PET-OMAD-S (machine-learned potential) run on Mg3Sb (space group Pm-3m, no. 221) finished: VRH shear modulus G = 9.87 GPa, Young's modulus E in the Hill approximation = 27.62 GPa, C11 = 55.94 GPa, C12 = 40.64 GPa, C44 = 11.71 GPa, Voigt-Reuss-Hill Poisson ratio ν_VRH = 0.399
MACE-MPA-0 (machine-learned potential) run on Pt2MoW (space group Pmm2, no. 25) finished: VRH shear modulus G = 135.9 GPa, Young's modulus E in the Hill approximation = 355.7 GPa, Voigt-Reuss-Hill Poisson ratio ν_VRH = 0.309, aggregate compressional wave velocity VP = 5.200 km s⁻¹, polycrystalline transverse sound velocity = 2.733 km s⁻¹, elastic-constant Debye temperature TD = 366.6 K
DFT (PBEsol) run on wurtzite GaSb finished: VRH shear modulus G = 29.33 GPa, Young's modulus E in the Hill approximation = 73.51 GPa, C11 = 94.46 GPa, C12 = 33.60 GPa, C13 = 21.58 GPa, C33 = 104.7 GPa [measured: GaSb (F-43m): shear modulus = 34 GPa (polycrystal, 298 K); GaSb (sphalerite, F-43m): Young's modulus = 76 GPa]
PET-OMat-S (machine-learned potential) run on TeMoO6 (space group P4/mmm, no. 123) finished: VRH shear modulus G = 132.8 GPa, Young's modulus E in the Hill approximation = 319.3 GPa, C11 = 330.3 GPa, C12 = 193.3 GPa, C13 = 4.54 GPa, C33 = 544.0 GPa
DFT (PBEsol) run on NaSbSe2 (space group R-3m), on the lattice of NaAsSe2 finished: VRH shear modulus G = 29.89 GPa, Young's modulus E in the Hill approximation = 77.80 GPa, C11 = 116.9 GPa, C12 = 42.75 GPa, C13 = 47.60 GPa
r2SCAN+D3(BJ) run on B1 RbCl finished: VRH shear modulus G = 8.75 GPa, Young's modulus E in the Hill approximation = 22.69 GPa, C11 = 46.38 GPa, C12 = 4.60 GPa, C44 = 4.44 GPa [measured: shear modulus = 7.64 GPa (rock salt, 300 K, Hill average of single-crystal elastic constants, ultrasonic pulse), Young's modulus = 19.73 GPa (NaCl structure, polycrystal, 298 K, Voigt-Reuss-Hill average of single-crystal constants, from single-crystal elastic constants), C11 = 36.09 GPa (single crystal, 304 K), C12 = 6.153 GPa (NaCl type, single crystal, 298 K, adiabatic), C44 = 4.7 GPa (rock salt, single crystal)]
MACE-MPA-0 (machine-learned potential) run on SnSi7C8 (space group P3m1, no. 156) finished: VRH shear modulus G = 140.4 GPa, Young's modulus E in the Hill approximation = 342.7 GPa, C11 = 411.3 GPa, C12 = 121.1 GPa, C13 = 74.10 GPa, C33 = 478.6 GPa
DFT (PBEsol) run on chalcopyrite InLiTe2 finished: VRH shear modulus G = 10.45 GPa, Young's modulus E in the Hill approximation = 27.73 GPa, C11 = 33.72 GPa, C12 = 19.65 GPa, C13 = 23.86 GPa
GFN1-xTB (tight binding) run on Al7InP5As3 (space group Cm, no. 8) finished: VRH shear modulus G = 31.21 GPa, Young's modulus E in the Hill approximation = 80.93 GPa, Voigt-Reuss-Hill Poisson ratio ν_VRH = 0.296, HV (empirical estimate) = 4.713 GPa, aggregate compressional wave velocity VP = 5.789 km s⁻¹, polycrystalline transverse sound velocity = 3.114 km s⁻¹
PET-OMat-S (machine-learned potential) run on Ti3Ni3SiGe2 (space group P-62m) finished: VRH shear modulus G = 77.27 GPa, Young's modulus E in the Hill approximation = 199.3 GPa, C11 = 246.8 GPa, C12 = 102.2 GPa, C13 = 126.9 GPa, C33 = 216.8 GPa
PET-OMat-S (machine-learned potential) run on SnCaS2 (space group Cmmm, no. 65) finished: VRH shear modulus G = 30.54 GPa, Young's modulus E in the Hill approximation = 77.24 GPa, largest normal-mode wavenumber at the simulation cell's Brillouin-zone center = 232.8 cm-1, Voigt-Reuss-Hill Poisson ratio ν_VRH = 0.265, aggregate compressional wave velocity VP = 5.007 km s⁻¹, polycrystalline transverse sound velocity = 2.833 km s⁻¹
Stillinger-Weber (force field) run on HgZnSe2 (space group P3m1), P3m1 order with 38% unlike pairs finished: VRH shear modulus G = 22.72 GPa, Young's modulus E in the Hill approximation = 60.42 GPa, C11 = 100.1 GPa, C12 = 47.24 GPa, C13 = 38.64 GPa, C33 = 85.67 GPa